Simulation summary

[r²SCAN] Ni8Cd [I4/mmm, no. 139]: net spin moment = 0.6 μB per atom
[r²SCAN] La4Ag3Au [P4/mmm, no. 123]: theoretical bandgap = 0.0 eV
[HSE12s] TaNb2W4Mo [R-3m, no. 166]: average DOS within approximately ±0.2 eV of the Fermi level = 0.476 states/eV per atom
[PBE0] KAlSeS [P1, no. 1]: theoretical bandgap = 4.7 eV
[rev-vdW-DF2] In2ZrSe3 [P2_1/m, no. 11], -1.2% biaxial strain in the (010) plane: volume per atom = 27 Å³ per atom
[HSE] SrVAsO6 [P312, no. 149], on the lattice of BaVAsO6: theoretical bandgap = 3.1 eV
[r2SCAN+D3(BJ)] C7H3ClN2O2 [P-1, no. 2], at 3 GPa: distance from N to its farthest first-shell neighbor = 1.224 Å, relative volume change = -14.17 %
[PBEsol+D3] RbSrSb [P63/mmc]: theoretical bandgap = 0.5 eV